Calculated properties

When a (001) film of Ni3P (about 10 Å thick, with Co for the outermost Ni) is calculated with HISS, the calculated band gap is 0.00 eV.

When Ba2SrZn2Ga2 (space group R-3m) is calculated with HSE06, the calculated band gap is 0.00 eV.

When the (110) surface of α-ZrSi (space group Pnma) (9.9 Å film) is calculated with LDA, the calculated band gap is 0.00 eV. When bulk ZrSi (B27, Pnma) is measured, the band gap is 0 eV (metallic, no gap).

When Mg<sub>2</sub>HgZnSe<sub>4</sub> (space group I-4) is calculated with HSE12s, the calculated band gap is 2.36 eV.

When the (110) Zr<sub>2</sub>ZnIn surface (space group P4/mmm) (4.3 Å thick layer) is calculated with r2SCAN, the calculated band gap is 0.00 eV.

We ran HSE06 on the (110) Co<sub>2</sub>P<sub>2</sub>O<sub>7</sub> surface (space group C2/m) (5.0 Å thick layer) (remark: doubtful: two programs disagree under PBEsol) and found that its calculated band gap is 4.23 eV.

When the (10-10) Zr<sub>2</sub>Si surface (space group P-62m) (12.7 Å thick layer) is calculated with HSEsol, the calculated band gap is 0.00 eV. As measured, bulk Zr2Si (tetragonal, I4/mcm) has a band gap of 0 eV (metallic, no gap).

When a two-dimensional (2D) nanosheet of WMoSSe<sub>3</sub> (space group P2/m) (2-layer-thick film) is calculated with HSE06+D3, the calculated band gap is 1.89 eV.

We ran HSE06 on InGa<sub>5</sub>N<sub>3</sub>PAs<sub>2</sub> (space group Cm) and found that its calculated band gap is 0.00 eV.

We ran SCAN on Os<sub>2</sub>AlInO<sub>8</sub> (space group P-1) and found that its calculated band gap is 0.00 eV.

We ran PBEsol on the (100) surface of HfGe2BiO8 (space group I-4m2) (6.8 Å film) and found that its calculated band gap is 0.00 eV.

When In<sub>2</sub>GaSb<sub>3</sub> (space group C2/m) is calculated with HSE06, the calculated band gap is 0.00 eV.

We ran PBEsol on the (100) ordered ZnS<sub>0.2</sub>Te<sub>0.8</sub> surface (space group Imm2) (4.2 Å thick layer) and found that its calculated band gap is 2.50 eV.

When the (100) YPt<sub>2</sub>Si surface (space group Pnma) (3.6 Å thick layer) is calculated with HSE06, the calculated band gap is 0.00 eV.

When LaCsSTe (space group R3m) is calculated with r2SCAN, the calculated band gap is 1.99 eV.

When ZrNiGe (space group Pnma) is calculated with r2SCAN+rVV10, the calculated band gap is 0.00 eV.

We ran HSE06 on the (001) PtGeSb surface (space group P2<sub>1</sub>/c) (5.8 Å thick layer) and found that its calculated band gap is 0.00 eV.

We ran HSE06+D3 on a two-dimensional (2D) nanosheet of HfPt<sub>3</sub>Se<sub>8</sub> (space group C2/m) (1 layer thick) and found that its calculated band gap is 1.36 eV.

When Mo<sub>3</sub>WReS<sub>9</sub>Te (space group Cm) is calculated with HSEsol, the calculated band gap is 0.00 eV.

We ran PBEsol+SOC on TmH3 (space group P63/mmc) and found that its calculated band gap is 0.00 eV.

When the (110) surface of Zr2Co2Sn (space group Cmmm) (7.4 Å film) is calculated with HSE06, the calculated band gap is 0.00 eV.

We ran HSE03 on Cu<sub>2</sub>BiO<sub>4</sub> (space group I4<sub>1</sub>/a) and found that its calculated band gap is 0.00 eV.

When the (11-20) CaHgBr<sub>2</sub> surface (space group R-3m) (8.3 Å thick layer) is calculated with LDA, the calculated band gap is 1.48 eV.

When a (10-10) film of Ti2ZnN (about 13 Å thick) is calculated with HSE06, the calculated band gap is 0.00 eV.